Computed values

Q: What does r²SCAN give for Co1 Si1 Th1 (space group I41md, tetragonal)?
A: The heat of formation is -0.61 eV/atom.

Q: What does r2SCAN+rVV10 give for magnesium arsenide (space group P63/mmc, hexagonal)?
A: The heat of formation is -0.73 eV/atom.
Experimentally, Mg3As2 (phase not stated) has a formation enthalpy of -88.8 kcal/mol, or -0.77 eV/atom (298 K).

Task: estimate the r²SCAN result for Al1 La1 (space group Cmcm, orthorhombic).
Answer: heat of formation -0.41 eV/atom

Task: estimate the r²SCAN result for Ac1 Ba1 Ge3 (space group I-42d, tetragonal).
Answer: heat of formation -0.72 eV/atom

Q: What does r²SCAN give for manganese ditelluride (space group Fd-3m, cubic)?
A: The heat of formation is -0.39 eV/atom.
Measurements on MnTe2 (Pa-3) find a formation enthalpy of -125.6 kJ/mol, or -0.4339 eV/atom.

Q: What does r2SCAN+rVV10 give for Ga2 S1 Se2 (space group Cc, monoclinic)?
A: The heat of formation is -0.73 eV/atom.

Task: estimate the r²SCAN result for Na2ZnBe2O4 (space group Cm).
Answer: heat of formation -2.03 eV/atom

Task: estimate the r²SCAN result for monoclinic cobalt monogermanide (non-spin-polarized).
Answer: heat of formation -0.05 eV/atom

Q: What does r2SCAN+rVV10 give for Mo5 P3 (space group P21/m, monoclinic) (non-spin-polarized)?
A: The heat of formation is -0.48 eV/atom.

Q: What does r2SCAN+rVV10 give for O7 Te3 Tl2 (space group P-1, triclinic)?
A: The heat of formation is -1.08 eV/atom.

Q: What does r²SCAN give for Co1 Ga6 O1 (space group P21/c, monoclinic)?
A: The heat of formation is -0.46 eV/atom.

Q: What does revTPSS give for Al5 Ni6 Zr2 (space group Pm-3, cubic)?
A: The heat of formation is -0.62 eV/atom.